First-principles data

We ran r2SCAN meta-GGA on N diffusion along the Mo(110)/Ta-terminated WC-type TaN(0001) coincidence interface (commensurate 15:14 interface supercell, rotated 0.4°, TaN strained 1.4%/-0.7%) (remark: this method missed its lab check; an idealized interface) and found that its Em(N_i) along [-111] is 2.52 eV and its Em(N_i) along [1-12] is 2.52 eV.
We ran RPBE on diffusion of nitrogen along the Σ3 (112)[1-10] symmetrical tilt grain boundary in face-centered cubic copper (remark: the same calculation in r2SCAN missed its lab check) and found that its Em(N_i) along [1-10] is 0.32 eV.